DFT results

1. C2GeSi5 (space group Cm): DFT-PBE minimum nearest-neighbour distance 1.743 Å
2. monoclinic AgO: DFT-r2SCAN minimum nearest-neighbour distance 2.032 Å
3. monoclinic ZrO2 (space group P21/c): DFT-PBE minimum nearest-neighbour distance 2.052 Å
4. LaCo2Ge2 (space group I4/mmm), (101) surface, 11.4 Å film: DFT-PBE (remark: doubtful) minimum nearest-neighbour distance 2.226 Å
5. PtNiGeSi (space group P2₁/m, monoclinic): DFT-PBEsol minimum nearest-neighbour distance 2.261 Å
6. LuNbO₄ (space group P2/c, monoclinic): DFT-PBEsol minimum nearest-neighbour distance 1.859 Å
7. Ta₆Mo (space group C2/m, monoclinic): DFT-PBEsol minimum nearest-neighbour distance 2.748 Å
8. Li2Au5 (space group C2/m): DFT-PBEsol minimum nearest-neighbour distance 2.723 Å